First-principles data

Compound, Symmetry, Case, Theory, Result
MgNb2Ir3, P4/mmm, "(110) surface, 4.1-Å-thick slab", r2SCAN meta-GGA, computed VBM–CBM gap 0.0 eV
cotunnite HfO2, -, "(010) surface, 8.2-Å-thick slab", r2SCAN+rVV10, γ_surf 1.9 J/m2